Calculated properties

gaseous SeHBr, name: bromohydridoselenium by ωB97X-D3(BJ) => harmonic frequency ω_1 (of 3 modes, lowest first) 330 cm⁻¹, harmonic frequency ω_2 (of 3 modes, lowest first) 789 cm⁻¹, harmonic frequency ω_3 (of 3 modes, lowest first) 2483 cm⁻¹
TiSi₂ (titanium disilicide) [Fddd], freestanding (001) thin film (t = 1.7 nm), with a the shortest axis and c the longest, 8 atomic layers, with 5.1 O atoms/nm² adsorbed in an ordered layer on the top face, 300 K, current along [1-10] by r²SCAN (remark: not checked against measurements) => ballistic electrical conductance per unit width with a rigid -0.2 eV shift of the Fermi level 11.1 G₀/nm, ballistic electrical conductance per unit width with a rigid -0.1 eV shift of the Fermi level 10.3 G₀/nm, ballistic electrical conductance per unit width with a rigid +0.1 eV shift of the Fermi level 9.49 G₀/nm, ballistic electrical conductance per unit width with a rigid +0.2 eV shift of the Fermi level 9.77 G₀/nm
a-InGaZnO (In:Ga:Zn = 1:3:6), O atom (bonded to 4 Zn; 2.81 Å from the defect) at an O vacancy holding one H (charge -1; as H on metal; the missing O was bonded to 2 Ga and 2 Zn; nearest metals Ga at 1.8 Å, Ga at 2.2 Å, Zn at 2.4 Å, Zn at 2.6 Å and Zn at 2.9 Å) by HSE06 on r2SCAN geometries (remark: such values missed their lab check; a learned potential made the glass; metals trap two of the electrons, and in HSE06 such forms are almost never as stable as charge +1) => nuclear quadrupole coupling constant C_Q of ¹⁷O 2.93 MHz
amorphous InGaZnO4, O atom (bonded to 2 In, 1 Ga and 1 Zn; 3.35 Å from the defect) at an O vacancy holding one H (charge +1; as H on metal; the missing O was bonded to 3 In and 1 Ga; nearest metals In at 2.2 Å, Ga at 2.3 Å, In at 2.3 Å, In at 2.7 Å and Ga at 3.6 Å) by r²SCAN (remark: not checked against measurements; a learned potential made the glass; without the cell's charged background, about 0.2 eV higher per unit of positive charge; with the core hole its sign may differ) => initial-state chemical shift of the O 1s binding energy from its mean in the defect-free film 0.56 eV, O 1s binding energy shift in the initial-state approximation, relative to the same atom without the defect -0.19 eV
gaseous TaClBr4⁺, doublet, rearranged, cation of: tetrabromochlorotantalum by ωB97X-D3(BJ) => net atomic charge of tantalum in the Hirshfeld scheme 0.54 e, net atomic charge of chlorine in the Hirshfeld scheme -0.01 e, minimum Hirshfeld atomic charge q(Br) 0.09 e, most positive Br net atomic charge by Hirshfeld partitioning 0.15 e, Hirshfeld spin density on Ta 0.01, Hirshfeld spin density on Cl 0.00
5-atom Rh cluster on clean beta-phase Mo₂N(001), lowest form found, unreacted with the surface by PBEsol (remark: the same calculation in r2SCAN+rVV10 missed its lab check) => E_b/n relative to isolated adatoms (positive = attractive) 0.09 eV, ΔE for detaching one adatom to infinite separation on the surface 0.25 eV, per-atom energy with the bulk metal as zero 0.58 eV, E_b/n relative to isolated gas-phase atoms (positive = bound) 6.10 eV
the gas-phase dissociative electron attachment e⁻ + Ta(SiMe3)F4 → Ta(SiMe3)F3 + F⁻ by B2GP-PLYP-D3(BJ)//ωB97X-D3(BJ) (remark: not checked against measurements) => thermochemical threshold E_th(0 K) 2.79 eV
Si (silicon), complex formed by a substitutional zinc impurity and oxygen in an interstitial position, in its lowest form at each charge by DD-r2SCAN => trap level E_t − E_v (1−/0) 0.84 eV, shift per unit pressure of the (0/-1) defect level measured from the valence band edge, E_T − E_V 39 meV/GPa, pressure coefficient of the energy separation from the (0/-1) level up to the CBM -56 meV/GPa